Task: estimate the optB88-vdW//r2SCAN+rVV10 result for MoCl5 adsorbed on a full inhibitor layer of benzenethiol (bound by PhSH → C6H5S* + ½ H2; 2.8 per nm²) on bare TiN(100) (1.78 nm² cell) (remark: not checked against measurements).
Answer: molecular adsorption energy (negative if bound) -2.78 eV